DFT results

compound; symmetry; method; result
Ba2MnB6O12; R-3; HSE06; sizes of the largest moments within atomic spheres (Mn) 4.33 μB
triclinic AgLi2P4O12; P-1, no. 2; HSE06; sizes of the largest moments within atomic spheres (Ag) 0.56 μB
ZrNiIrIn; F-43m; HSE06; sizes of the largest moments within atomic spheres (Ni) 1.05 μB
orthorhombic IrPtO4; Cmmm, no. 65; HSE06; "sizes of the largest moments within atomic spheres (Ir) 0.46 μB; sizes of the largest moments within atomic spheres (O) 0.11 μB"